crystal	space group	system	functional	remark	result
LaRh2CoGa4	R-3m	neutral Rh vacancy, 32-atom cell	N12	-	density of states within about 0.4 eV of the Fermi energy 0.538 states/eV per atom
CoLa2Si	R3m, no. 160	Y_La (site 1 of 2), on 1 of 14 sublattice sites	r2SCAN	-	density of states within about 0.4 eV of the Fermi energy 1.089 states/eV per atom
AlCuLu	P31m, no. 157	Al_Lu^{0}, supercell of 27 atoms	r2SCAN+SOC	-	density of states within about 0.4 eV of the Fermi energy 0.445 states/eV per atom
Ir3Si	I4/mcm, no. 140	Bi_Si, on 1 of 8 sublattice sites	HSE06	-	density of states within about 0.4 eV of the Fermi energy 0.373 states/eV per atom
MoNbTaP3	Amm2, no. 38	Hf_Nb, on 1 of 5 sublattice sites	HSE06	-	density of states within about 0.4 eV of the Fermi energy 0.205 states/eV per atom
Zr8C5N3	R-3m	-	GAM	-	density of states within about 0.4 eV of the Fermi energy 0.241 states/eV per atom
Ta2Mo2Se5Te3	P3m1	Bi substituting for Te (site 1 of 3), 1 in 9	rVV10	-	density of states within about 0.4 eV of the Fermi energy 0.460 states/eV per atom; spin polarisation near the Fermi level -0.31 %; net spin magnetisation per cell 0.434 Bohr magnetons; maximum local spin moment 0.070 Bohr magnetons
Ti3NTe	Cmcm, no. 63	-	MS0	-	density of states within about 0.4 eV of the Fermi energy 0.669 states/eV per atom
VHf2Ge2	P4/mbm, no. 127	-	r2SCAN	-	density of states within about 0.4 eV of the Fermi energy 0.550 states/eV per atom
Pt3TiCa2Si4	C222, no. 21	Cu_Pt (4-fold site), on 1 of 9 sublattice sites	BEEF-vdW	-	density of states within about 0.4 eV of the Fermi energy 0.465 states/eV per atom
Al3Ni2PdHf3	P-62m, no. 189	Co_Ni, 16.7% Co-doped	r2SCAN+SOC	-	density of states within about 0.4 eV of the Fermi energy 0.399 states/eV per atom
Cu6Pd6Ca	C2/m, no. 12	Pd_Cu^{0} (site 2 of 2), supercell of 26 atoms	HISS	doubtful: the average over energy may be far from the value at the Fermi level itself, and can even change the other way	density of states within about 0.4 eV of the Fermi energy 0.199 states/eV per atom
Ni6Pt5V	Immm, no. 71	neutral vanadium-on-Pt antisite (site 2 of 3), supercell of 36 atoms	PBEsol	-	density of states within about 0.4 eV of the Fermi energy 1.286 states/eV per atom
Ga2Cu9Sc	C2/m, no. 12	-	BEEF-vdW	-	density of states within about 0.4 eV of the Fermi energy 0.465 states/eV per atom
Ga2Au2Ba	I4/mmm, no. 139	Pd_Au, on 1 of 10 sublattice sites	PBEsol	-	density of states within about 0.4 eV of the Fermi energy 0.531 states/eV per atom
CuSbTe	P2_13, no. 198	I_Te, on 1 of 8 sublattice sites	mBEEF	-	density of states within about 0.4 eV of the Fermi energy 0.523 states/eV per atom